r²SCAN predicts that near-interface regular Ga–O bond, a-Al<sub>2</sub>O<sub>3</sub> on a-In<sub>3</sub>GaZn<sub>2</sub>O<sub>8</sub> (0.4 Å into the amorphous Al2O3 from interface 1, total charge 0, reaction: Ga-O + NH3 → Ga-NH2 + H-O) (remark: one path at one site in one model; the products have a lower arrangement; not checked against measurements) has an E<sub>FS</sub> − E(site⁰) − E(NH<sub>3</sub>, gas) of 1.64 eV.